{"formula": "clean (110) facet of W", "case": "reaction [C4H9S]* + WOCl4 → Cl* + [C4H9S]WOCl3 at a full inhibitor layer of butanethiol (bound by BuSH → C4H9S* + ½ H2; 6.1 per nm²), 1.48 nm² periodic slab model", "xc": "rev-vdW-DF2//r²SCAN+rVV10", "remark": "not checked against measurements; from a constrained structure, not a true saddle; the top may be a constrained point on the way into the layer", "apparent barrier (transition state vs. separated reactants) [eV]": 3.21}
{"formula": "amorphous SiO2 surface with an OH density of 4.1 nm⁻²", "case": "reaction O-H* + Ru(EtCp)2 → O-Ru(EtCp)* + EtCpH (Ru(EtCp)2 = bis(ethylcyclopentadienyl)ruthenium) at a full inhibitor layer of trimethoxy(propyl)silane (bound by Si(nPr)(OMe)3 + H* → SiC5H13O2* + CH4O; 2.8 per nm²), less one molecule per cell,, 10 Pa gas pressure, 1.45 nm² cell", "xc": "transition-state theory on r²SCAN+rVV10", "remark": "not checked against measurements; one patch of a glass that a learned potential made; the slab has a lower form; with estimated vibrations", "base-10 logarithm of the Arrhenius A factor for release of the gaseous product from the surface, in s⁻¹, at 250 °C": 20.5}
{"formula": "disordered RuO2 layer on Ru(0001), with 3.8 OH per nm² (a model of ruthenium's native oxide)", "case": "reaction hexyne → C6H10* (in which its C bonds to the surface's O; hexyne = 3-hexyne), 10 Pa gas pressure, 1.57 nm² cell", "xc": "transition-state theory on rev-vdW-DF2//r²SCAN+rVV10", "remark": "this method missed its lab check on sticking probabilities; its electronic state is in doubt; one patch of a glass that a learned potential made; with estimated vibrations", "log10(r_net / s⁻¹) per site at 150 °C, competing reactions neglected": 0.8, "log10(r_net / s⁻¹) per site at 250 °C, competing reactions neglected": 0.5, "log10(r_net / s⁻¹) per site at 350 °C, competing reactions neglected": 0.3, "log10(r_net / s⁻¹) per site at 450 °C, competing reactions neglected": 0.2}
{"formula": "clean (111) facet of Cu", "case": "reaction [C3H7O]* + HfCp(NMe2)3 → NMe2* + [C3H7O]Hf(C5H5)(NMe2)2 (HfCp(NMe2)3 = (cyclopentadienyl)tris(dimethylamido)hafnium) at a full inhibitor layer of isopropanol (bound by iPrOH → C3H7O* + ½ H2; 3.4 per nm²), 1.48 nm² periodic slab model", "xc": "optB88-vdW//r²SCAN+rVV10", "remark": "not checked against measurements", "energy change of reaction from isolated reactants to adsorbed products [eV]": -0.99, "reaction energy including product desorption, relative to the separated reactants [eV]": 0.00}